At the PBEsol level, TaMo3CN3 [P3m1] shows a volume per atom of 12.1 Å³ per atom.

At the MACE-MPA-0 (machine-learned potential) level, KSeBiS [Cm] (remark: doubtful: this method may have relaxed the cell to another structure than the given one) shows a volume per atom of 35.2 Å³ per atom.

At the r2SCAN+D3(BJ) level, SnPtS2Se2 [P3m1] shows a volume per atom of 22.3 Å³ per atom.

At the HSE03 level, TiNi$_2$Al$_3$ [P$\bar{3}$m1] shows a volume per atom of 13.4 Å³ per atom.

According to PBEsol, CsRbLi$_2$Zn$_2$O$_4$ [C222] (-2% uniaxial deformation along [001]) has a volume per atom of 14.2 Å³ per atom.

According to r2SCAN, BeCdSe$_2$ [P$\bar{4}$m2] ((001) in-plane biaxial strain of +0.5%) has a volume per atom of 22.6 Å³ per atom.

At the PET-MAD-S 1.6 (machine-learned potential) level, RbRaF6 [Pm-3] (+1% uniaxial strain along [001]) shows a volume per atom of 15.2 Å³ per atom.

According to r2SCAN, In5N4As [I-4m2] has a volume per atom of 17.7 Å³ per atom.

At the PBEsol+SOC level, ScPt$_2$Ag [P4/mmm] shows a volume per atom of 16.4 Å³ per atom.

According to LDA, ScB$_3$N$_4$ [Pm] has a volume per atom of 7.9 Å³ per atom.

At the rev-vdW-DF2 level, SnGeSTe [Pm] shows a volume per atom of 29.0 Å³ per atom.

According to PET-MAD-S 1.6+D3(BJ) (machine-learned potential), Bi4As2S3 [P-3m1] has a volume per atom of 26.3 Å³ per atom.

At the HSE06+D3(BJ) level, CuSCO$_3$F$_3$ [R$\bar{3}$] shows a volume per atom of 12.8 Å³ per atom.

At the PBEsol level, CaMg$_2$WO$_6$ [R3] shows a volume per atom of 11.5 Å³ per atom.

At the PET-MAD-S 1.6 (machine-learned potential) level, Cs2MgGeCl6 [Fm-3m] shows a volume per atom of 28.0 Å³ per atom.

According to WC, ordered Cd$_{0.5}$Zn$_{0.5}$S [P3m1] has a volume per atom of 21.9 Å³ per atom.